1. N/a-InGaZnO4 (bare surface), coverage 0.86 per nm²: r2SCAN+rVV10 (remark: one small patch, and a learned potential made the glass; a bond of the surface opens) shortest bond from adsorbate N to surface In 2.10 Å, shortest bond from adsorbate N to surface Zn 2.07 Å, shortest bond from adsorbate N to surface O 1.35 Å
2. antipolar Pbca phase of Hf0.5Zr0.5O2 with Al substituted on 6.25% of the cation sites and 1.56% of the O sites vacant for charge compensation, clamped to the polar phase's (001) plane at +3% biaxial strain, in its own lowest orientation, one quasi-random Hf15Zr15Al2O63 cell: HSE06 on r2SCAN+rVV10 geometries (remark: not checked against measurements) energy relative to the monoclinic film 129.8 meV per formula unit